Simulation summary

We ran rev-vdW-DF2 on the reaction CH3Cl* → CH3* + Cl* on Si-terminated tetragonal WSi2(112) and found that its d(C–Cl) at the transition state for the bond being cleaved is 2.29 Å, its ν‡ (magnitude of the imaginary frequency, fixed slab) is 322 cm^-1, its Q_ads^TS (Bader, net) is -0.35 e and its E_ZPE(TS) − E_ZPE(IS) is -0.07 eV.